| Crystal | Space group | System | Theory | D(E) averaged from about 0.4 eV below to about 0.4 eV above E_F [states/eV per atom] |
|---|---|---|---|---|
| trigonal SiSn | No. 156 | Al incorporated on the Si sublattice (Al_Si) (site 2 of 4), x_Al = 25% | BLYP | 0.245 |
| monoclinic Co₂PtNiSi₄ | No. 6 | - | DFT-PBEsol | 0.294 |
| Cu3Sn2Bi | P-3m1 | - | DFT (r2SCAN) | 0.369 |
| orthorhombic TiTaAl₆ | No. 65 | neutral Ti-on-Ta antisite (Ti_Ta), 32-atom simulation cell | DFT-PBEsol | 0.351 |